Formula, System, Theory, Remark, Result
aqueous cleavage of the Si-H bond of Si(AsH2)(SiH3)(OH)-H (a cluster model of silicon with arsenic) by OH⁻, "with 3 extra explicit water molecules and 1 M etchant, via an associative route", LC-ωPBE-D3(BJ)/SMD//B3LYP-D4, "this method missed its lab check; in ωB97M-V/SMD it lies below a neighboring minimum, so is no barrier from that side", ΔG(separated reactants → H-transfer TS3) at 25 °C 26.4 kJ mol⁻¹
aqueous cleavage of the Si-O bond of Si(OH)2-O in the ring Si(OH)2O(SiH2O)3 (a cluster model of SiO2) by H3PO4, "with 3 extra explicit water molecules and 1 M etchant, via an associative route", LC-ωPBE-D3(BJ)/SMD//B3LYP-D4, "this method missed its lab check; in ωB97M-V/SMD it lies below a neighboring minimum, so is no barrier from that side", "TS3 free energy vs. free reactants (Si-O bond rupture, 25 °C) 60.5 kJ mol⁻¹"
Ga–P oxidation by Cl2(aq) in GaP modeled as the Ga(OH)2(H2O)-PH2 cluster, multistep oxidation in 1 M etchant with 3 extra explicit solvent waters, ωB97M-V/SMD//B3LYP-D4, "this method missed its lab check; in ωB97M-V/SMD it lies below a neighboring minimum, so is no barrier from that side; the vibrations don't confirm a saddle; includes the metal's uptake of water; the metal may hold too few waters", "Gibbs energy of the third transition state relative to the separated reactants (Ga-Cl forms and P-Cl breaks, 25 °C) -223.0 kJ/mol"
the aqueous cleavage of the Si-N bond of Si(NHSiH3)2(OH)-NHSiH3 (a cluster model of silicon nitride) by water (helped by H2PO4⁻), "3 further explicit waters, etchant at 1 mol/L, associative path", PBE0-D3(BJ)/SMD//B3LYP-D4, "this method missed its lab check; in ωB97M-V/SMD it lies below a neighboring minimum, so is no barrier from that side", "TS3 free energy vs. free reactants (Si-N bond rupture, 25 °C) 37.5 kJ mol⁻¹"
"SiH3–OSiH3 + HF reaction in water (Si–O cleavage, cluster model of hydrogen silsesquioxane)", "with 3 extra explicit water molecules and 1 M etchant, via an associative route", PBE0-D3(BJ)/SMD//B3LYP-D4, "this method missed its lab check; no saddle was found, so a constrained structure stands in for it", "TS3 free energy vs. free reactants (Si-O bond rupture, 25 °C) 30.5 kJ mol⁻¹"
B-O bond cleavage in BF2-OSi(OH)3 (a borosilicate glass cluster model) by HF with H3O⁺ in aqueous solution, "microsolvated by 3 additional H2O, c(preassociated etchant) = 1 mol/L, associative path", r2SCAN-D4/SMD//B3LYP-D4, "this method missed its lab check; no saddle was found, so a constrained structure stands in for it", "TS3 free energy vs. free reactants (B-O bond rupture, 25 °C) 39.0 kJ mol⁻¹"
the aqueous cleavage of the Si-Si bond of Si(SiH3)2(OH)-SiH3 (a cluster model of silicon) by HF, "6 further explicit waters, etchant at 1 mol/L, associative path", ωB97M-V/C-PCM//B3LYP-D4, "this method missed its lab check; in ωB97M-V/SMD it lies below a neighboring minimum, so is no barrier from that side", ΔG(separated reactants → H-transfer TS3) at 25 °C 93.9 kJ mol⁻¹
the aqueous cleavage of the Ti-N bond of Ti(OH)3-NHTi(OH)3 (a cluster model of the oxidised surface of a nitride of Ti) by two HF, "3 further explicit waters, etchant at 1 mol/L, its parts already together, a path on which the metal first binds the new group", ωB97M-V/C-PCM//B3LYP-D4, "this method missed its lab check; no saddle was found, so a constrained structure stands in for it; includes the metal's uptake of water; the metal may hold too few waters; forms with a further bridge, which can be much lower, were left out", "TS3 free energy vs. free reactants (Ti-N bond rupture, 25 °C) -67.7 kJ mol⁻¹"
the aqueous cleavage of the Si-O bond of SiF3-OB(OH)2 (a cluster model of borosilicate glass) by acid hydrolysis with H3O⁺, "3 further explicit waters, etchant at 1 mol/L, associative path", LC-ωPBE-D3(BJ)/SMD//B3LYP-D4, "this method missed its lab check; in ωB97M-V/SMD it lies below a neighboring minimum, so is no barrier from that side; probably too high, as the hydronium must stay beside the bond", ΔG(separated reactants → H-transfer TS3) at 25 °C 49.2 kJ mol⁻¹
"the aqueous cleavage of the Ga-O bond of Ga(OH)2(H2O)-OIn(OH)2(H2O) (a cluster model of an oxide of In, Ga, Zn or Sn, such as IGZO or ITO) by HF with H3O⁺", "3 further explicit waters, etchant at 1 mol/L, its parts already together, a path on which the metal first binds the new group", PBE0-D3(BJ)/SMD//B3LYP-D4, "this method missed its lab check; in ωB97M-V/SMD it lies below a neighboring minimum, so is no barrier from that side; includes the metal's uptake of water; the metal may hold too few waters; forms with a further bridge, which can be much lower, were left out", "ΔG(TS3, Ga–O cleavage + H transfer) vs. separated reactants at 25 °C -63.0 kJ mol⁻¹"
"Si–N bond-breaking step in wet etching of silicon nitride by aqueous F⁻ (SiH-NH at one corner of a Si4(NH)6 cage cluster, H at the others)", "with 3 extra explicit water molecules and 1 M etchant, via an associative route", ωB97M-V/SMD//B3LYP-D4, "this method missed its lab check; in ωB97M-V/SMD it lies below a neighboring minimum, so is no barrier from that side", "TS3 free energy vs. free reactants (Si-N bond rupture, 25 °C) 31.1 kJ mol⁻¹"
"Si–H bond-breaking reaction of Si(GeH3)2(SiH3)–H, a cluster model for SiGe, with OH⁻(aq)", "with 3 extra explicit water molecules and 1 M etchant, via an associative route", ωB97M-V/C-PCM//B3LYP-D4, "this method missed its lab check; in ωB97M-V/SMD it lies below a neighboring minimum, so is no barrier from that side", ΔG(separated reactants → H-transfer TS3) at 25 °C 58.3 kJ mol⁻¹
aqueous cleavage of the Si-As bond of Si(OH)3-AsH2 (a cluster model of arsenic-doped silicon) by HF, "with 3 extra explicit water molecules and 1 M etchant, via an associative route", ωB97M-V/C-PCM//B3LYP-D4, "this method missed its lab check; in ωB97M-V/SMD it lies below a neighboring minimum, so is no barrier from that side", Gibbs energy ΔG of transition state 3 (involving 2 hydrogen transfers) at 25 °C referenced to the reactants at infinite separation 27.1 kJ mol⁻¹
OH⁻-mediated Si–N bond breaking in the Si(NHSiH3)2(NH2)-NHSiH3 cluster model of silicon nitride in water, "with 3 extra explicit water molecules and 1 M etchant, via an associative route", ωB97M-V/SMD//B3LYP-D4, "this method missed its lab check; in ωB97M-V/SMD it lies below a neighboring minimum, so is no barrier from that side", "TS3 free energy vs. free reactants (Si-N bond rupture, 25 °C) 48.5 kJ mol⁻¹"
the aqueous cleavage of the Si-H bond of Si(SiH3)(SnH3)(OH)-H (a cluster model of SiGeSn) by OH⁻, "3 further explicit waters, etchant at 1 mol/L, associative path", ωB97M-V/SMD//B3LYP-D4, "this method missed its lab check; in ωB97M-V/SMD it lies below a neighboring minimum, so is no barrier from that side", ΔG(separated reactants → H-transfer TS3) at 25 °C 17.3 kJ mol⁻¹
the aqueous cleavage of the Si-O bond of SiH3-OH by HF, "3 further explicit waters, etchant at 1 mol/L, associative path", LC-ωPBE-D3(BJ)/SMD//B3LYP-D4, "this method missed its lab check; no saddle was found, so a constrained structure stands in for it", "TS3 free energy vs. free reactants (Si-O bond rupture, 25 °C) 14.4 kJ mol⁻¹"
NH2O⁻-mediated Si–N bond breaking in the Si(NH2)2(OH)-NHSiH3 cluster model of silicon nitride in water, "with 3 extra explicit water molecules and 1 M etchant, via an associative route", PBE0-D3(BJ)/SMD//B3LYP-D4, "this method missed its lab check; in ωB97M-V/SMD it lies below a neighboring minimum, so is no barrier from that side", "TS3 free energy vs. free reactants (Si-N bond rupture, 25 °C) 52.3 kJ mol⁻¹"
aqueous cleavage of the Si-Si bond of SiH(OH)-SiH2 in the ring SiH(OH)(SiH2)4 (a cluster model of amorphous silicon) by HF, "with 3 extra explicit water molecules and 1 M etchant, via an associative route", ωB97M-V/C-PCM//B3LYP-D4, "this method missed its lab check; in ωB97M-V/SMD it lies below a neighboring minimum, so is no barrier from that side", ΔG(separated reactants → H-transfer TS3) at 25 °C 58.0 kJ mol⁻¹
the aqueous cleavage of the Si-N bond of Si(NH2)3-NH2 (a cluster model of silicon nitride) by H3PO4 with H3O⁺, "3 further explicit waters, etchant at 1 mol/L, its parts already together, associative path", ωB97M-V/SMD//B3LYP-D4, this method missed its lab check, "free energy of the Si–O bond-forming transition state TS3 relative to the isolated reactants at 25 °C -94.0 kJ mol⁻¹; ΔG(INT4) vs. separated reactants (adduct, 25 °C) -142.5 kJ mol⁻¹; free energy of intermediate 5 (adduct) at 25 °C with respect to the separated reactants -138.6 kJ mol⁻¹; ΔG(INT6) vs. separated reactants (adduct, 25 °C) -195.8 kJ mol⁻¹; ΔG(TS5, Si-N breaking) at 25 °C relative to separated reactants -130.5 kJ mol⁻¹; Gibbs free energy of the product complex relative to the separated reactants at 25 °C -194.5 kJ mol⁻¹"
"rupture of the Si–N linkage of Si(NH2)3-NHSiH3, a molecular model of silicon nitride, by F⁻ together with NH4⁺ in aqueous medium", "microsolvated by 3 additional H2O, c(preassociated etchant) = 1 mol/L, associative path", LC-ωPBE-D3(BJ)/SMD//B3LYP-D4, "this method missed its lab check; in ωB97M-V/SMD it lies below a neighboring minimum, so is no barrier from that side", "TS3 free energy vs. free reactants (Si-N bond rupture, 25 °C) 31.1 kJ mol⁻¹"
the aqueous cleavage of the Si-N bond of Si(NH2)2F-NHSiH3 (a cluster model of silicon nitride) by HF, "6 further explicit waters, etchant at 1 mol/L, associative path", LC-ωPBE-D3(BJ)/SMD//B3LYP-D4, "this method missed its lab check; in ωB97M-V/SMD it lies below a neighboring minimum, so is no barrier from that side", ΔG(separated reactants → H-transfer TS3) at 25 °C -3.7 kJ mol⁻¹; ΔG‡ of TS4 measured from the separated reactants at 25 °C (step with 2 H transfers) -28.0 kJ mol⁻¹
combined attack of HF(aq) and H3O⁺(aq) that cleaves the Si–N bond in silicon nitride modeled as the cluster Si(NH2)(OH)2-NHSiH3, "microsolvated by 3 additional H2O, c(preassociated etchant) = 1 mol/L, associative path", ωB97M-V/C-PCM//B3LYP-D4, "this method missed its lab check; no saddle was found, so a constrained structure stands in for it", "TS3 free energy vs. free reactants (Si-N bond rupture, 25 °C) -65.3 kJ mol⁻¹"
the aqueous cleavage of the Mo-O bond of MoO2(OH)-OMoO2OH (a cluster model of MoO3) by HF2⁻, "3 further explicit waters, etchant at 1 mol/L, a path on which the metal first binds the new group", ωB97M-V/SMD//B3LYP-D4, "this method missed its lab check; in ωB97M-V/SMD it lies below a neighboring minimum, so is no barrier from that side; includes the metal's uptake of water; the metal may hold too few waters; forms with a further bridge, which can be much lower, were left out", "TS3 free energy vs. free reactants (Mo-O bond rupture, 25 °C) -7.5 kJ mol⁻¹"
the aqueous cleavage of the Ta-O bond of TaO(OH)2-OTaO(OH)2 (a cluster model of Ta2O5) by two HF, "3 further explicit waters, etchant at 1 mol/L, its parts already together, a path on which the metal first binds the new group", PBE0-D3(BJ)/SMD//B3LYP-D4, "this method missed its lab check; in ωB97M-V/SMD it lies below a neighboring minimum, so is no barrier from that side; includes the metal's uptake of water; the metal may hold too few waters; forms with a further bridge, which can be much lower, were left out", Gibbs energy ΔG of transition state 3 (involving 2 hydrogen transfers) at 25 °C referenced to the reactants at infinite separation -73.7 kJ mol⁻¹; Gibbs free energy of TS6 (Ta-O bond cleavage) relative to the separated reactants at 25 °C -86.9 kJ mol⁻¹
the aqueous cleavage of the Si-Si bond of Si(SiH3)2(OH)-SiH3 (a cluster model of silicon) by water, "6 further explicit waters, in pure water, associative path", r2SCAN-D4/SMD//B3LYP-D4, "this method missed its lab check; in ωB97M-V/SMD it lies below a neighboring minimum, so is no barrier from that side", ΔG(separated reactants → H-transfer TS3) at 25 °C 63.8 kJ mol⁻¹
tin silicate model compound Si(OH)3-OSn(OH)3 undergoing Si–O cleavage by H3PO4 in aqueous medium, "with 3 extra explicit water molecules and 1 M etchant, via an associative route", LC-ωPBE-D3(BJ)/SMD//B3LYP-D4, "this method missed its lab check; in ωB97M-V/SMD it lies below a neighboring minimum, so is no barrier from that side; includes the metal's uptake of water; the metal may hold too few waters; forms with a further bridge, which can be much lower, were left out", "ΔG(separated reactants → H-transfer TS3) at 25 °C 3.6 kJ mol⁻¹; G(TS4) − G(separated reactants) for H transfer at 25 °C 4.2 kJ mol⁻¹; ΔG(TS5, Si-O breaking) at 25 °C relative to separated reactants 5.0 kJ mol⁻¹"
"Si–H bond-breaking reaction of Si(GeH3)2(OH)–H, a cluster model for SiGe, with OH⁻(aq)", "with 3 extra explicit water molecules and 1 M etchant, via an associative route", PBE0-D3(BJ)/SMD//B3LYP-D4, "this method missed its lab check; in ωB97M-V/SMD it lies below a neighboring minimum, so is no barrier from that side", ΔG(separated reactants → H-transfer TS3) at 25 °C 18.6 kJ mol⁻¹
Nb–N bond breaking by HF2⁻(aq) in the NbO(OH)2-NHNbO(OH)2 cluster model of an oxidized Nb nitride surface, "3 added explicit waters, c(etchant) = 1 mol/L, via initial addition of the new group to the metal", r2SCAN-D4/SMD//B3LYP-D4, "this method missed its lab check; no saddle was found, so a constrained structure stands in for it; includes the metal's uptake of water; the metal may hold too few waters; forms with a further bridge, which can be much lower, were left out", "TS3 free energy vs. free reactants (Nb-N bond rupture, 25 °C) -91.7 kJ mol⁻¹"
aqueous cleavage of the B-N bond of B(OH)2-NHBH2 (a cluster model of boron nitride) by water (helped by H3PO4), "with 3 extra explicit water molecules and 1 M etchant, via an associative route", ωB97M-V/C-PCM//B3LYP-D4, "this method missed its lab check; in ωB97M-V/SMD it lies below a neighboring minimum, so is no barrier from that side", "TS3 free energy vs. free reactants (B-N bond rupture, 25 °C) 56.9 kJ mol⁻¹"
Si-O bond breaking by HF(aq) in SiO2 modeled as a SiF3-OSi(OH)3 cluster, "with 3 extra explicit water molecules and 1 M etchant, via an associative route", ωB97M-V/SMD//B3LYP-D4, "this method missed its lab check; in ωB97M-V/SMD it lies below a neighboring minimum, so is no barrier from that side", ΔG(separated reactants → H-transfer TS3) at 25 °C -1.4 kJ mol⁻¹
"aqueous cleavage of the Si-O bond of SiF-O at a corner of the cage Si4O6, whose other corners bear H (a cluster model of SiO2) by H3PO4", "with 3 extra explicit water molecules and 1 M etchant, via an associative route", r2SCAN-D4/SMD//B3LYP-D4, "this method missed its lab check; in ωB97M-V/SMD it lies below a neighboring minimum, so is no barrier from that side", ΔG(separated reactants → H-transfer TS3) at 25 °C 10.7 kJ mol⁻¹
the aqueous cleavage of the Si-N bond of Si(SiH3)(NH2)2-NHSiH3 (a cluster model of silicon-rich nitride) by water, "3 further explicit waters, in pure water, associative path", ωB97M-V/SMD//B3LYP-D4, "this method missed its lab check; in ωB97M-V/SMD it lies below a neighboring minimum, so is no barrier from that side", ΔG(separated reactants → H-transfer TS3) at 25 °C 27.7 kJ mol⁻¹